Calculated properties

Calculations on the VOCl3 + N2H4 → VO(NH2NH)Cl2 + HCl protolysis transition state in the gas phase (on the singlet potential energy surface) with ωB97X-D3(BJ) yield a bond-breaking V···Cl distance of 3.52 Å, a Mayer bond order (MBO) of the V–Cl bond being broken of 0.07, a bond-breaking H···N distance of 1.07 Å, a Mayer bond order (MBO) of the H–N bond being broken of 0.78, a r_V–N (forming bond) of 2.01 Å and a Mayer's bond order for the nascent vanadium-nitrogen bond of 1.30.